LaY2IrO7 (Cmcm, No. 63) was studied in HSE06 (remark: doubtful: it includes the strain energy of another functional's geometry), where its formation energy referenced to the Cmcm phases of La3IrO7 and Y3IrO7 equals -29.42 meV per atom.
LaZn2GaAl (Imm2, No. 44) was studied in PBEsol, where its formation energy equals -0.5 eV atom⁻¹.
Within HSE06+D3(BJ), CdIn15Se16 (P3m1, No. 156) is found to have a calculated widest gap in the density of states around EF of 0.753 eV and a calculated highest occupied to lowest unoccupied eigenvalue gap of 0.000 eV.
Sb substituting for Se (3-fold site) in In2ZrSe3 (P21/m) (1 in 12) was studied in optB88-vdW, where its substitutional energy equals 2.0 eV.